compound & case & method & remark & ⁷¹Ga quadrupolar coupling constant C_Q [MHz] & quadrupole asymmetry parameter η \\
\hline
amorphous InGaZnO4 (cooled at 3 K/ps) & Ga atom (bonded to 5 O at 1.89 to 1.99 Å), defect-free, quenched sample 4 & r²SCAN & such values missed their lab check; a learned potential made the glass & 14.9 & 0.88 \\